First-principles data

With r2SCAN+rVV10, we obtain for Mg11HgAs8 (Cc) a volumetric mass density of 3.75 g/cc, an energy relative to the most stable decomposition products of 27 meV/atom and an E_coh of 2.95 eV atom⁻¹.